HSE06 on r2SCAN geometries gives a Zn atom (bonded to 4 O at 1.92 to 2.05 Å) (the higher in coupling of 2 such) in amorphous In-Zn oxide (In:Zn = 1:1) (defect-free, quenched sample 2) (remark: such values missed their lab check; a learned potential made the glass) a quadrupole coupling C_Q of ⁶⁷Zn of 24.4 MHz.
transition-state theory on r2SCAN+rVV10 gives one Ar atom in porous low-k organosilicate glass (SiCOH) with two methyl groups per three Si atoms (simulated as Si27C18O45H54) (bottleneck of one cell, d(center–nearest atom) = 2.87 Å in the unperturbed host, guest–host d_min = 2.98 Å for Ar···H) (remark: not checked against measurements; the glass is a bond-switching model; may be far too high, as there is hardly a barrier; the top is approximate, as no saddle converged; uncertain by an order of magnitude or more; a real film may be far more permeable) a log10 of the permeability in mol/(m s Pa) (that cell's, dilute gas, 25 °C) of -11.3, a log10 of the permeability in mol/(m s Pa) (that cell's, dilute gas, 200 °C) of -11.7 and a log10 of the permeability in mol/(m s Pa) (that cell's, dilute gas, 400 °C) of -12.0.
LAK on r2SCAN geometries gives an In atom (bonded to 5 O; to 6 O without the defect; 2.37 Å from the defect) at an O vacancy holding one H (charge +1; as H on metal; the missing O was bonded to 3 In and 1 Ga; nearest metals Ga at 1.9 Å, In at 2.2 Å, In at 2.4 Å, In at 2.5 Å and Ga at 3.4 Å) in amorphous In-Ga-Zn oxide (In:Ga:Zn = 2:1:2) (remark: such values missed their lab check, which had only other elements; a learned potential made the glass; the sign means little, as η is near 1) a quadrupole coupling C_Q of ¹¹⁵In of 122 MHz.
transition-state theory on HSE06-D3(BJ)//r2SCAN+rVV10 gives the reaction BuSH → SBu* + H* (by S-H scission; BuSH = butanethiol) on amorphous Ta2O5 surface with an OH density of 4.7 nm⁻² (surface cell area 1.27 nm², p = 10 Pa) (remark: r2SCAN+rVV10 missed its lab check on sticking probabilities; one patch of a glass that a learned potential made; the product can fall back, so it assumes a further step that takes 1 s; the slab has a lower form; with estimated vibrations) a log10 of the net rate per site in s⁻¹, ignoring competing reactions (150 °C) of -6.0, a log10 of the net rate per site in s⁻¹, ignoring competing reactions (250 °C) of -6.7, a log10 of the net rate per site in s⁻¹, ignoring competing reactions (350 °C) of -8.0 and a log10 of the net rate per site in s⁻¹, ignoring competing reactions (450 °C) of -8.9.
r2SCAN + SOC + Boltzmann transport with a constant mean free path predicts that monoclinic Rh2Ga9 (space group P21/c) (r2SCAN-optimized geometry with lattice parameters b < a < c) (remark: the same calculation in r2SCAN missed its lab check) has an apparent carrier density from the size of the mean Hall coefficient at 295 K of 4.29 ×10²² cm⁻³ and a Hall mobility at 295 K per nm of mean free path of 0.539 cm²/(V s).
r2SCAN+rVV10 gives the reaction SiH2Cl2(g) → SiH2Cl* + Cl* (dissociative adsorption; SiH2Cl goes to the Si atom and Cl to the Ga atom) at the two atoms of one dimer (bare Si and bare Ga) on H-terminated Si(001)-(2×1) except at the reaction site (periodic surface cell, 2.36 nm²) (remark: not checked against measurements) an adsorption energy before reaction (negative if bound) of -0.46 eV and a reaction energy (from the separated reactants to the product) of -1.08 eV.
optB88-vdW//rev-vdW-DF2 predicts that Al(C2H5)F2 adsorbed on Al-terminated Al3Ti(110) (remark: the same calculation in rev-vdW-DF2 missed its lab check on binding energies) has a harmonic free energy of adsorption at 10 Pa (200 °C) of -0.58 eV, a harmonic free energy of adsorption at 10 Pa (300 °C) of -0.30 eV and a harmonic free energy of adsorption at 10 Pa (400 °C) of -0.02 eV.
HSE06 on r2SCAN geometries predicts that an O atom (bonded to 1 In, 1 Ga and 1 Zn; 3.32 Å from the defect) at an O vacancy holding one H (charge +1; as H on metal; the missing O was bonded to 2 In and 2 Zn; nearest metals Zn at 1.9 Å, In at 2.0 Å, In at 2.4 Å, Zn at 2.5 Å and Zn at 3.8 Å) in amorphous InGaZnO4 (a-InGaZnO4) (remark: such values missed their lab check; a learned potential made the glass; the sign means little, as η is near 1) has a quadrupole coupling C_Q of ¹⁷O of 4.09 MHz.
PBEsol gives diffusion of Se through the fcc Ag lattice (remark: the same calculation in r2SCAN missed its lab check) a migration barrier of the pair of substitutional Se and a vacancy on Ag sites of 0.71 eV.
rev-vdW-DF2//r2SCAN+rVV10 predicts that the etch step (*O)SiF3 + CF2(g) → SiF3-CF2-*O (CF2 inserting into the Si-O back bond; once the site has reacted with 1 HF) on α-quartz SiO2(0001) with 9.7 × 10¹⁴ F atoms/cm² (supercell cross-section 1.44 nm²) (remark: not checked against measurements) has an adsorption energy before reaction (negative if bound) of -0.20 eV and a reaction energy (from the separated reactants to the product) of -0.58 eV.
RPBE//rev-vdW-DF2 gives HCOOH* + Cl* → HCOO* + HCl* on Mo(110) an activation barrier from the separately adsorbed reactants of 1.37 eV.
B2GP-PLYP-D3(BJ)//ωB97X-D3(BJ) gives the gas-phase dissociative electron attachment e⁻ + Al(EtCp) → Al + EtCp⁻ (remark: not checked against measurements) a thermochemical threshold energy at 0 K of 2.20 eV.
transition-state theory on rev-vdW-DF2//r2SCAN+rVV10 gives the reaction HfCp(NMe2)3 → Hf(C5H5)(NMe2)2* + NMe2* (HfCp(NMe2)3 = (cyclopentadienyl)tris(dimethylamido)hafnium) on clean TiN(100) surface (surface cell area 1.16 nm², p = 10 Pa) (remark: this method missed its lab check on sticking probabilities; a higher saddle may lie on the way; crowded by its periodic images; the product can fall back, so it assumes a further step that takes 1 s) a log10 of the net rate per site in s⁻¹, ignoring competing reactions (150 °C) of 1.1, a log10 of the net rate per site in s⁻¹, ignoring competing reactions (250 °C) of -2.6, a log10 of the net rate per site in s⁻¹, ignoring competing reactions (350 °C) of -5.4 and a log10 of the net rate per site in s⁻¹, ignoring competing reactions (450 °C) of -7.3.
r2SCAN with HSE06 band edges predicts that Cl_i in monoclinic ordered Sc0.125Al0.875N (space group Cm) (chemically ordered alloy) (remark: a lower state may be missing) has a lowest stable charge of -1 e.
HSE06 on r2SCAN geometries predicts that a Ga atom (neighbours O at 1.82, 1.84, 1.90 and 1.91 Å; nearest metal In at 3.17 Å; 2.36 Å from the defect) at interstitial H (charge +1; as a hydroxyl; nearest metals Ga at 2.4 Å, In at 2.7 Å, Ga at 3.0 Å, Ga at 3.0 Å and In at 3.1 Å) in amorphous In-Ga-O with In:Ga = 1:1 (remark: such values missed their lab check; a learned potential made the glass) has a quadrupole coupling C_Q of ⁷¹Ga of -25.1 MHz and a field-gradient asymmetry η of 0.17.
r2SCAN-D4//ωB97X-D3(BJ) predicts that gaseous Mg(EtCp)2 (name: bis(ethylcyclopentadienyl)magnesium) (remark: not checked against measurements) has a vertical ionization energy of 7.32 eV and an adiabatic ionization energy of 7.24 eV.
LAK on r2SCAN geometries predicts that a Ga atom (neighbours O at 1.85, 1.87 and 1.90 Å; nearest metal Ga at 2.90 Å; 1.52 Å from the defect) with the most spin in its sphere at an O vacancy (charge +1; the missing O was bonded to 1 In and 2 Ga; nearest metals Ga at 1.5 Å, Ga at 1.9 Å, In at 2.4 Å, Ga at 3.5 Å and Ga at 3.5 Å) in amorphous In-Ga-O with In:Ga = 1:2 (remark: not checked against measurements; a learned potential made the glass; the isotropic part lacks core polarization; this form is never the stable one in HSE06) has an isotropic ⁶⁹Ga hyperfine coupling of 1366 MHz, a principal ⁶⁹Ga hyperfine value (smallest in size) of 1305 MHz, a principal ⁶⁹Ga hyperfine value (middle in size) of 1306 MHz and a principal ⁶⁹Ga hyperfine value (largest in size) of 1486 MHz.
r2SCAN+rVV10 predicts that non-defect Si–Si bond near the interface of Si(001) covered by Si4O5N2 (0.1 Å into the amorphous Si4O5N2 from interface 2, total charge 0, reaction: among the atoms of Si-Si + H2O, a step that breaks Si-Si and O-H and forms Si-H, Si-O and Si-H) (remark: one path at one site in one model; not checked against measurements) has a reaction energy (final less initial state) of 1.38 eV.
PBEsol ΔSCF on r2SCAN+rVV10 geometries gives a C atom (bonded to 3 H and N, and to Zr of the surface) of intact adsorbed HfCp(NMe2)3 on ZrO2(-111) (monoclinic, clean surface) (surface coverage 0.75 nm⁻²) (remark: not checked against measurements) a core-level C 1s binding-energy shift (relative to C bonded to 3 H and N in gaseous HfCp(NMe2)3) of 0.06 eV.
DD-RSH-CAM predicts that N on F's site in rutile MgF2 (space group P42/mnm) (remark: the host's gap may be too wide) has a transition level above valence band (-1/-2) of 11.81 eV and a transition level below conduction band (-1/-2) of 2.39 eV.
ωB97M-V/SMD//B3LYP-D4 predicts that the wet-etch step in which aqueous F⁻ breaks the Si-Ge bond of the SiGe cluster model Si(GeH3)2F-GeH3 (plus 3 explicit H2O, etchant conc. 1 M, proceeding associatively) (remark: this method missed its lab check) has an electronic energy of the product complex relative to the separated reactants of -135.6 kJ/mol.
r2SCAN+rVV10 gives an inhibitor layer of aniline (bound by aniline → C6H6N* + ½ H2) on bare Cu(110) (1.08 nm² cell) (remark: this method missed its lab check on layers' densities and losses) a reaction energy per added molecule (from 0 to 0.9 per nm²) of -1.42 eV, a reaction energy per added molecule (from 0.9 to 1.9 per nm²) of -1.25 eV, a reaction energy per added molecule (from 1.9 to 2.8 per nm²) of -0.94 eV, a reaction energy per added molecule (from 2.8 to 3.7 per nm²) of -1.16 eV and a reaction energy per added molecule (from 3.7 to 4.6 per nm²) of -0.16 eV.
DD-PBE0 on r2SCAN+rVV10 geometries predicts that Sn-doped anatase TiO2 (4 Sn replacing Ti per 8 f.u.) (single stress-free SQS cell, P2221) (remark: not checked against measurements) has a theoretical band gap of 4.06 eV.
rev-vdW-DF2 gives adsorbed CH3CCHC on Co/Si-terminated CoSi2(110) (remark: this method missed its lab check) a formation energy (against CH4(g) and H2(g)) of 4.17 eV.
r2SCAN+rVV10 gives P on Se's site beside a vacancy of Se across the layer in free-standing monolayer 2H-WSe2 (remark: not checked against measurements) a formation energy when neutral (from black P and solid Se) of 4.23 eV.
HSE06-D3(BJ)//r2SCAN+rVV10 with a ωB97M-V cluster correction gives the reaction AsH2C(CH3)3(g) → AsHC(CH3)3* + H* (dissociative adsorption) at the two atoms of the upper terrace's last dimer (bare Si and bare Si) on otherwise H-terminated Si(001)-(2×1) with rebonded SB steps (periodic surface cell, 4.73 nm²) (remark: not checked against measurements) an adsorption energy before reaction (negative if bound) of -1.31 eV and a reaction energy (from the separated reactants to the product) of -2.73 eV.
a mean-field microkinetic model on r2SCAN+rVV10//rev-vdW-DF2 (worse than guessing on published processes) predicts that thermal ALD of Al3Ta on Al-terminated Al3Ta(110) from TaCl5, then Al(CH3)3, then H2 (doses: 10 Pa for 2 s then 100 Pa for 10 s then 100 Pa for 10 s, with 5 s purges) (remark: this model missed its lab check; saturation is unsure, as dense layers rebuild the surface; the cycles deposit an excess of the co-reactant's metal, off the film's composition, with solid C favoured; the amount may depend on the film's assumed reach; the co-reactant alone keeps depositing its own metal) has a net Al growth per cycle (400 °C) of 61 atoms/nm² and a net Ta growth per cycle (400 °C) of 5.0 atoms/nm².
CCSD(T)//PBE0-D3(BJ) predicts that the gas-phase reaction AuMe3(vtms) → AuMe3 + SiMe3(vinyl) (vtms: vinyltrimethylsilane) has a bond dissociation enthalpy at 298 K of 86.0 kJ/mol.
r2SCAN+rVV10 predicts that gadolinium-doped Hf0.5Zr0.5O2, monoclinic P21/c polymorph, 6.25% cation-site substitution, 1.56% of O sites vacant as compensation (coherent with the (001) plane of the polar phase at +2% biaxial strain, in its own most stable orientation, one SQS supercell (Hf15Zr15Gd2O63)) has a volume per cation site of 35.34 Å³ and a mean in-plane stress (positive if tensile) of -0.1 GPa.
optB88-vdW//rev-vdW-DF2 predicts that the reaction Sc(MeCp)3(g) + 3 [Al(CH3)2Cl]2(g) → Al3Sc(s) + 3 Al(CH3)Cl2(g) + 9/2 cyclo[C(CH2)CHCHCHCH](g) + 21/2 H2(g) (remark: this method missed its lab check, putting depositions too far uphill) has an electronic reaction energy of 16.10 eV, a reaction free energy with each gas at 1 bar (200 °C) of 5.78 eV, a reaction free energy with each gas at 1 bar (300 °C) of 4.07 eV and a reaction free energy with each gas at 1 bar (400 °C) of 2.36 eV.
HSE06 predicts that C on Al's site next to N on O's site in α-Al2O3 (space group R-3c) (charge +1, spin 1/2, about C1 symmetry, nucleus: Al with 5 O at 1.84 to 1.97 Å and 1 N at 2.05 Å, 2.05 Å from the atom with the most spin) (remark: this charge is never the stable one; the isotropic part lacks core polarization) has a principal ²⁷Al hyperfine value (smallest in size) of -10.1 MHz, a principal ²⁷Al hyperfine value (middle in size) of -14.0 MHz and a principal ²⁷Al hyperfine value (largest in size) of -14.1 MHz.
scalar-relativistic CCSD(T) gives an isolated neutral V–W atom pair (lowest-energy state found, with respect to the isolated atoms) (remark: not checked against measurements; lacks spin-orbit coupling, which matters here) an interaction energy (1.1 Å apart) of 69.71 eV, an interaction energy (1.2 Å apart) of 38.84 eV, an interaction energy (1.3 Å apart) of 20.15 eV, an interaction energy (1.4 Å apart) of 9.138 eV, an interaction energy (1.5 Å apart) of 2.954 eV and an interaction energy (1.6 Å apart) of -0.189 eV.